Calculated properties

DFT-HSE06 run on Y2Te3 [R-3m] finished: calculated energy gap = 1.69 eV
r2SCAN+rVV10 run on tetragonal Li4Pb [#87] finished: volume = 18.7 Å³ per atom
r2SCAN+U run on orthorhombic Co2(TeO3)F2 [#62] finished: maximum local magnetic moment = 2.62 Bohr magnetons, saturation magnetisation μ_0M_s = 0.00 T, magnetic energy difference ΔE = E_other − EFM (lowest-energy other order) = -9 meV per magnetic atom
DFT-r2SCAN run on tetragonal Hf16Ag8SiTe7 [#99] finished: magnetic moment per atom = 0.00 μB/atom
DFT-HSE06 run on tetragonal ordered Mg0.5Cd0.5S [#92] finished: volume = 25.2 Å³ per atom
DFT-r2SCAN run on tetragonal V7Ir [#139] finished: volume = 13.2 Å³ per atom
r2SCAN+U run on monoclinic PbTi2O6 [#12] finished: bulk modulus B0 = 159 GPa
DFT-r2SCAN run on ThCoC2 [Amm2] finished: bulk modulus B0 = 196 GPa
r2SCAN+U run on cubic Cs3Mo12O36(AsO4) [#197] finished: shear modulus = 10 GPa, Young's modulus E = 26 GPa
r2SCAN+rVV10 run on trigonal YbHgSn2P2 [#164] finished: formation energy = -0.50 eV/atom
DFT-r2SCAN run on dolomite-type SrSn(BO3)2 [R-3] finished: mass per unit volume = 4.51 g cm⁻³, energy above the convex hull of competing phases = -17 meV atom⁻¹, atomisation energy per atom = 6.07 eV/atom
DFT-HSE06 run on KYThTiO6 [P4/nmm] finished: calculated energy gap = 3.27 eV